Simulation summary

Crystal, Symmetry, System, Method, Remark, Result
HZO, #7, "complex formed by a Zr-site vacancy and Hf-site W, polar orthorhombic phase, Hf and Zr in alternate (001) planes, charge -1, spin 1/2, about C1 symmetry, nucleus: Zr with 7 O at 2.04 to 2.31 Å, 3.22 Å from the atom with the most spin", DD-PBE0 on HSE06 geometries, this charge is never the stable one; the isotropic part is numerically unsure by about 3 MHz; the isotropic part lacks core polarization, isotropic ⁹¹Zr hyperfine coupling a 1.86 MHz
tetragonal PbTiO3(001) thin film (space group P4mm) with platinum (001) top and bottom electrodes shorted together, -, "17 cation planes thick, ending in PbO, fcc Pt strained to fit the film, abrupt single-domain model, with Ba in place of all the outermost cations at its top interface, at the top electrode", TASK on r²SCAN+rVV10 geometries, "the same calculation in r2SCAN+rVV10 missed its lab check; carriers spilled into the film in r2SCAN+rVV10, so barriers and fields reflect a pinned band edge, not the interface; includes any change in the interface's bonding", change in the electron barrier on polarization switching (pointing away from the electrode minus toward it) 1.88 eV
aluminum nitride, -, "complex formed by Al-site Ge and N-site C, charge +1, spin 1/2, about Cs symmetry, nucleus: C with 1 Ge at 1.89 Å and 3 Al at 1.97 to 2.10 Å, part of the defect and with the most spin", DD-PBE0 on HSE06 geometries, -, isotropic ¹³C hyperfine coupling a 26.9 MHz; axial ¹³C hyperfine coupling b (A∥ = a + 2b) 55.6 MHz; net spin on the atom (in its Voronoi cell) 0.611 electrons
ZrO2/SiO2 on Si(001), -, O atom (bonded to 2 Si at 1.65 to 1.66 Å with an angle of 140°; 2.6 Å from the defect's centre; 2.9 Å into the amorphous SiO2 from the Si/SiO2 interface at the channel's upper face) at an O vacancy (charge 0; 2.2 Å into the amorphous SiO2 from the Si/SiO2 interface at the channel's upper face) in a stack, HSE06 ΔSCF, atoms' shifts narrowly missed their lab check; one small model of the interface, core-level O 1s binding-energy shift (relative to the mean line inside the amorphous SiO2 on the channel's upper face without the defect) -0.36 eV